Calculated properties

amorphous SiO2 with Si-CH3 at a density of 4.1 nm⁻², recoil ejection of Si from the surface, T = 0 K, cell area A = 1.45 nm², outward recoil ⊥ surface, Si bound to 4 substrate O atoms, height −5.60 Å relative to the topmost atom
functional: r²SCAN molecular dynamics
remark: not checked against measurements; a learned potential made the glass
estimated asymptotic outward kinetic energy of Si for an initial recoil energy of 28.22 eV: 0.91 eV
estimated asymptotic outward kinetic energy of Si for an initial recoil energy of 30.07 eV: 3.39 eV